Calculated properties

formula; symmetry; case; theory; remark; result
gaseous BH2(NCO)⁻; -; doublet, anion of: (isocyanato)borane; ωB97X-D3(BJ); -; "Hirshfeld partial charge on boron -0.23 e; Hirshfeld charge per H atom -0.14 e; Hirshfeld charge on the isocyanato ligand -0.49 e; Hirshfeld ρs(B) 0.66; Hirshfeld spin density on each hydrogen atom 0.06; Hirshfeld spin population on the isocyanato ligand 0.23"
RuO3* on Ru(0001); -; -; detailed balance with unit sticking on optB88-vdW//rev-vdW-DF2; the same calculation in rev-vdW-DF2 missed its lab check on binding energies; "lg(k_des/s⁻¹) at T = 200 °C -32.8; lg(k_des/s⁻¹) at T = 300 °C -23.9; lg(k_des/s⁻¹) at T = 400 °C -17.7"
hydroxylated monoclinic HfO2(-111) surface (2.3 terminal OH/nm², 2.3 bridging OH/nm²); -; "surface Hf atom (bonded to 6 O and H; 1.6 Å below the adsorbate-free surface's top heavy atom) beside reacted SiH3Cl (split into SiH3 (on Hf and O) and Cl (on Hf)), 0.76 nm⁻² coverage"; r2SCAN ΔSCF on r2SCAN+rVV10 geometries; "its lab check passed, but had no case like this; its calibration, in a metal, may not carry over; other products may be lower; less sure for a transition metal in a compound"; Hf 4f7/2 binding energy (referenced to the vacuum level of the adsorbate-free surface, calibrated to one measured line) 21.51 eV
hydroxylated β-Ga2O3(010) slab with initial terminal and bridging OH densities of 5.8 and 5.8 nm⁻², respectively, and Br in place of 2.9 OH per nm²; -; simulation cell with a 1.37 nm² cross-section parallel to the surface; r2SCAN+rVV10; -; "energy of the highest occupied electronic state in the slab's upper half, with the vacuum level at zero -7.43 eV; LUMO level of the upper half of the slab relative to vacuum -4.30 eV"
K–I pair (neutral atoms, isolated); -; lowest-energy state found, with respect to the isolated atoms; scalar-relativistic CCSD(T); not checked against measurements; "interaction energy at a separation of 1.5 Å 31.57 eV; interaction energy at a separation of 1.6 Å 22.72 eV; interaction energy at a separation of 1.8 Å 11.25 eV; interaction energy at a separation of 2 Å 4.470 eV; interaction energy at a separation of 2.2 Å 0.550 eV; interaction energy at a separation of 2.4 Å -1.611 eV"
aqueous species TaOF3(OH)(H2O)⁻; -; dist. oct., spin mult. 1; B3LYP-D4/C-PCM with no outer waters; -; "r(O–H) for the most positive H 0.971 Å; zero-point vibrational energy (ZPVE) 118.6 kJ mol⁻¹; CN of Ta 6"
amorphous SiO2 with a surface OH density of 4.1 nm⁻²; -; "O atom (in C8H20HfO4; bonded to C and Hf, and to Si of the surface) of reacted Hf(OEt)4 (split into C6H15HfO3 (on O) and C2H5O (on Si)), 0.34 nm⁻² coverage"; r2SCAN on r2SCAN+rVV10 geometries; "one small patch, and a learned potential made the glass; the surface is metastable, as it has a lower form; other products may be lower"; "Bader charge on O in the ground state -1.40 e; final-state partial charge on O from Bader analysis, including the charge of the core hole -0.80 e; increase in the adsorbate's Bader electron population with the core hole (an overestimate of the charge transfer) 0.16"
the gas-phase ion-pair formation e⁻ + C6H5Cl → C6H4Cl⁺ (SMILES Clc1[c]cccc1) + H⁻ + e⁻; -; parent molecule: chlorobenzene; CCSD(T)//ωB97X-D3(BJ); not checked against measurements; 0 K thermochemical threshold energy 12.84 eV
4H-SiC; -; boron–vacancy complex (B_Si–V_C), 4H polytype, charge 0, spin 1/2, on the hexagonal site of C and the quasi-cubic site of Si, about Cs symmetry, nucleus: C with 4 Si at 1.88 to 1.89 Å, 4.83 Å from the atom with the most spin, mean of 2 alike; PBEsol on HSE06 geometries; -; "A_iso(¹³C) 22.4 MHz; ¹³C anisotropic hyperfine parameter b (A∥ = a + 2b) 2.57 MHz; spin-up minus spin-down electron count in the atom's Voronoi cell 0.031 electrons"
gaseous HfF(NH2)⁻; -; anion of: amidofluorohafnium; ωB97M-V//ωB97X-D3(BJ); -; ground-state spin multiplicity (2S + 1) 2
Mo(110), with half a layer of O in threefold hollows (2×1); -; "C atom (bonded to H, 2 C and Co; one of 5 alike) of intact adsorbed CoCp(CO)2, coverage 0.89 per nm²"; PBEsol ΔSCF on r2SCAN+rVV10 geometries; not checked against measurements; core-level C 1s binding-energy shift (relative to C bonded to H, 2 C and Co in gaseous CoCp(CO)2, after adding the adsorbate-free surface's work function) -1.30 eV
Ne–Te pair (neutral atoms, isolated); -; lowest state found, impact parameter b = 0, vs. Ecm; scalar-relativistic LDA; not checked against measurements; "closest-approach distance at 1 eV 2.157 Å; closest-approach distance at 3 eV 1.776 Å; closest-approach distance at 10 eV 1.471 Å; closest-approach distance at 30 eV 1.224 Å; closest-approach distance at 100 eV 0.970 Å; closest-approach distance at 300 eV 0.735 Å"
C2H6 on the mixed aluminum/cobalt-terminated CoAl (110) surface; -; -; optB88-vdW//rev-vdW-DF2; the same calculation in rev-vdW-DF2 missed its lab check on binding energies; "harmonic Gibbs free energy of adsorption at 10 Pa and 200 °C 0.67 eV; harmonic Gibbs free energy of adsorption at 10 Pa and 300 °C 0.86 eV; harmonic Gibbs free energy of adsorption at 10 Pa and 400 °C 1.04 eV"
Al7InN8; #8; boron dopant on an aluminum site, atomically ordered alloy, substitution at the 4b Wyckoff site, 4 neighbouring N atoms, average site–N distance 1.89 Å; DD-RSH-CAM; -; "shortest B–N bond length, q = 0 1.61 Å; distance of the B atom from the lattice site, charge 0 0.04 Å"
gaseous TiF(OH); -; name: fluoro(hydroxo)titanium; binary-encounter-Bethe (BEB) theory on Hartree-Fock orbitals with an ωB97M-V threshold; "not checked against measurements; Hartree-Fock's electronic state may differ from DFT's"; "electron-impact TICS at 8 eV 0.0569 Å²; electron-impact TICS at 10 eV 0.269 Å²; electron-impact TICS at 12 eV 0.458 Å²; electron-impact TICS at 15 eV 0.872 Å²; electron-impact TICS at 20 eV 1.98 Å²; electron-impact TICS at 30 eV 3.77 Å²"
wet-chemical oxidation of the Ge-Ge bond in a GeH(GeH3)2-GeH3 cluster representing germanium by aqueous PAA (peracetic acid); -; concerted oxidation with 3 additional explicit waters, etchant concentration 1 mol L⁻¹; ωB97M-V/C-PCM//B3LYP-D4; "this method missed its lab check; probably too high, as this functional overestimates saddles with a long O-O bond"; Gibbs energy of the transition state relative to the separated reactants (2 Ge-O bonds form, Ge-Ge breaks and O-O breaks, 25 °C) 159.6 kJ/mol